Simulation summary

Formula, System, Theory, Remark, Result
adsorbate-free monoclinic HfO2(-111), "one impact of a neutral 25 eV He atom, incident along the normal, on a line that passes 0.80 Å from O 1.2 Å below the top and 1.59 Å from Hf 1.2 Å below the top, slab at 0 K, at the moment of the greatest force on the projectile", r2SCAN molecular dynamics, "one trajectory, not a mean", "force on the projectile 44.7 eV/Å; distance from the projectile to the nearest Hf atom 1.18 Å; depth of the projectile (below the host's highest atom, negative above it) 3.47 Å"
"(2×1) O overlayer of 0.5 ML coverage on Mo(110), O in threefold hollows", "one impact of a neutral 15 eV Ar atom, incident along the normal, aimed at a point 0.1 Å from the middle of the widest gap between the top atoms, on a line that passes 1.57 Å from Mo 0.1 Å below the top and 1.60 Å from Mo 0.1 Å below the top, slab at 0 K, at the moment of the greatest force on the projectile", r2SCAN molecular dynamics, "one trajectory, not a mean", "force on the projectile 17.8 eV/Å; distance from the projectile to the nearest Mo atom 1.92 Å; depth of the projectile (below the host's highest atom, negative above it) -0.91 Å; kinetic energy of the projectile 3.26 eV"
amorphous SiO2 slab bearing 1.4 free OH groups per square nanometer, "one impact of a neutral 50 eV Ar atom, incident at 30° from the normal, on a line that passes 1.65 Å from O 0.6 Å below the top and 1.90 Å from Si 1.2 Å below the top, slab at 0 K, at the moment of the greatest force on the projectile", r2SCAN molecular dynamics, "one trajectory, not a mean; a learned potential made the glass", "force on the projectile 51.2 eV/Å; distance from the projectile to the nearest Si atom 1.48 Å; depth of the projectile (below the host's highest atom, negative above it) 3.93 Å; kinetic energy of the projectile 15.51 eV"
hydrogen-terminated silicon (100) in the 2×1 reconstruction (one H at each end of every dimer), "one impact of a neutral 50 eV Ar atom, incident at 75° from the normal, on a line that passes 1.61 Å from H 1.4 Å above the top and 0.75 Å from H 1.4 Å above the top, slab at 0 K, at the moment of the greatest force on the projectile", r2SCAN molecular dynamics, "one trajectory, not a mean", "force on the projectile 8.7 eV/Å; distance from the projectile to the nearest H atom 1.93 Å; depth of the projectile (below the host's highest atom, negative above it) -1.82 Å; kinetic energy of the projectile 36.65 eV"
clean (0001) surface of ruthenium, "one impact of a neutral 5 eV O atom, incident along the normal, on a line that passes 0.77 Å from Ru at the top and 1.30 Å from Ru 2.0 Å below the top, slab at 0 K, at the moment of the greatest force on the projectile", r2SCAN molecular dynamics, "one trajectory, not a mean", "force on the projectile 41.2 eV/Å; distance from the projectile to the nearest Ru atom 1.36 Å; depth of the projectile (below the host's highest atom, negative above it) -1.11 Å"
MoS2 in the monolayer limit, "one impact of a neutral 25 eV F atom, incident along the normal, on a line that passes 1.44 Å from S at the top and 1.89 Å from S at the top, slab at 0 K, at the moment of the greatest force on the projectile", r2SCAN molecular dynamics, "one trajectory, not a mean", "force on the projectile 12.1 eV/Å; distance from the projectile to the nearest Mo atom 1.72 Å; depth of the projectile (below the host's highest atom, negative above it) 0.85 Å; kinetic energy of the projectile 17.26 eV"
bare amorphous Al2O3, "one impact of a neutral 25 eV Ar atom, incident along the normal, on a line that passes 0.79 Å from O 0.6 Å below the top and 0.88 Å from Al 1.2 Å below the top, slab at 0 K, at the moment of the greatest force on the projectile", r2SCAN molecular dynamics, "one trajectory, not a mean; a learned potential made the glass", "force on the projectile 28.3 eV/Å; distance from the projectile to the nearest Al atom 1.62 Å; depth of the projectile (below the host's highest atom, negative above it) -0.14 Å; kinetic energy of the projectile 4.54 eV"